Task: estimate the CCSD(T)//ωB97X-D3(BJ) result for the dissociation of an isolated ZrOI2 molecule into ZrI2 and O⁻ upon capture of a free electron (remark: not checked against measurements).
Answer: thermochemical threshold E$_{th}$(0 K) 6.36 eV

Q: What does transition-state theory on rev-vdW-DF2//r2SCAN+rVV10 give for the reaction N-H* + MoO2Cl2 → N-MoO2Cl* + HCl at a full inhibitor layer of CF3COOH (bound by CF3COOH + NH2* → C2O2F3* + NH3; 3.4 per nm²) on amorphous Si$_3$N$_4$ surface with 4.3 NH$_2$ nm⁻² and 4.3 NH nm⁻² (in-plane cell area 1.16 nm², pressure of the gas 10 Pa) (remark: not checked against measurements; its edge-sharing tetrahedra may be unusually reactive; one patch of a glass that a learned potential made; the slab has a lower form; with estimated vibrations)?
A: The Arrhenius parameter E$_a$ for the rate constant from the adsorbed state at 400 °C is 1.30 eV, the log10 of the surface reaction rate constant relative to the adsorbed state, k in s⁻¹, T = 400 °C is 3.5, the log10(k_−1/s⁻¹) for the reverse step at 400 °C is 10.8 and the log10 of the reaction probability at 400 °C is -10.3.

Task: estimate the PBEsol ΔSCF on r2SCAN+rVV10 geometries result for an S atom (in F3S; bonded to 3 F, and to Si of the surface) of reacted SF6 (split into F3S (on Si) and 3 × F (on Si)) on clean (100) surface of silicon with p(2×2) ordering of buckled dimers (surface concentration Γ = 0.85 nm⁻²) (remark: not checked against measurements; other products may be lower; less sure, as electrons probably drifted into a level that the hole pulls down).
Answer: shift in S 2p3/2 core ionisation energy relative to sulfur attached to 6 F in SF$_6$ gas -8.34 eV

Q: What does r2SCAN+rVV10 give for lone Mo atom on a substrate-free pristine 1H-MoSe$_2$ single layer (at its adsorption site)?
A: The Mo Bader charge is 0.48 e, the Hirshfeld moment on Mo is 4.66 μ_B, the net spin magnetization is 6 μ_B and the shortest Mo–Se distance d$_{min}$ is 2.71 Å.

Q: What does r2SCAN + Landauer transport give for C solute at the Σ5(001) twist GB in bcc Mo (interstitial solute, N/A = 2.01 nm⁻²) (remark: this method missed its lab check on pure metals' clean boundaries; may not be converged)?
A: The segregation-induced change in GB specific resistance is 0.2 fΩ m², the RA product is 1.32 fΩ m², the 1 − T̄ (T̄ = mean electron transmission probability) is 62.0 % and the area-normalized Landauer conductance is 0.4699 ×10¹⁵ S/m².

Task: estimate the r2SCAN-D4//ωB97X-D3(BJ) result for the gas-phase dissociative ionization e⁻ + AlH3(thf) → AlH3 + THF⁺ + 2 e⁻ (thf: tetrahydrofuran) (remark: not checked against measurements).
Answer: thermochemical threshold E$_{th}$(0 K) 10.00 eV

Task: estimate the HSE06-D3(BJ)//r2SCAN+rVV10 result for MoO2Cl2 adsorbed on a full inhibitor layer of methanesulfonic acid (bound by MeSO3H + OH* → CH3SO3* + H2O; 3.4 per nm²), less one molecule per cell, on amorphous SiO$_2$ with 4.1 OH per 100 Å² of surface (A = 1.45 nm² per cell) (remark: not checked against measurements; one patch of a glass that a learned potential made; the slab has a lower form).
Answer: adsorption energy of the intact molecule, negative when bound -0.83 eV

Task: estimate the a mean-field microkinetic model on optB88-vdW//rev-vdW-DF2 (worse than guessing on published processes) result for rhodium deposition on rhodium (111) via thermal ALD half-cycles of Rh(acac)(1,5-cod) and CH$_3$CH(CH$_3$)OH (doses: 10 Pa for 2 s then 100 Pa for 10 s, with 5 s purges, acac: acetylacetonate, cod: 1,5-cyclooctadiene) (remark: this model missed its lab check; the model has no sink for the precursor's carbon, so any that stays limits growth; no growth of Rh, with solid C favoured; that may be false, as this functional puts deposition too far uphill; not yet steady).
Answer: net Rh loading per cycle at T = 100 °C 0.00 atoms/nm²

Q: What does HSE06 give for Cl on C's site in 4H-SiC in P63mc (4H polytype, charge +2, spin 1/2, on the hexagonal site of C, about Cs symmetry, nucleus: Cl with 4 Si at 2.26 to 2.50 Å, part of the defect, 2.5 Å from the atom with the most spin) (remark: the isotropic part lacks core polarization; in a test radical the isotropic part was over 25% off the all-electron value)?
A: The ³⁵Cl A-tensor eigenvalue with the smallest absolute value is 64.8 MHz, the ³⁵Cl HFC tensor principal component (intermediate in magnitude) is 65.4 MHz and the ³⁵Cl principal hyperfine coupling constant of largest magnitude is 70.4 MHz.

Task: estimate the PBEsol on r2SCAN geometries result for a single interstitial Ir atom in a-Cu$_{50}$Ta$_{50}$ (inserted into the largest voids, then relaxed, average over sites) (remark: the same calculation in r2SCAN missed its lab check; a learned potential made the glass; other atoms move most in some hops; single hops understate the barrier to diffusion).
Answer: smallest single-jump activation barrier 1.62 eV

Q: What does GGA-PBEsol give for wurtzite GaN with Zn on 4.17% of the cation sites and Zr on 4.17% of the cation sites (stress-free, one quasi-random Ga44Zn2Zr2N48 cell) (remark: the same calculation in r2SCAN+rVV10 missed its lab check)?
A: The electronic dielectric constant in the basal plane is 6.03 and the ε∞ (E ∥ c) is 6.25.

Task: estimate the optB88-vdW//rev-vdW-DF2 result for the reaction Mo(C6H6)2* → Mo(cyclo[CCHCHCHCHCH])(C6H6)* + H* on Si-terminated Mo3Si(110) (remark: this method puts whole depositions too far uphill).
Answer: reaction energy at infinite separation of the adsorbed species -1.35 eV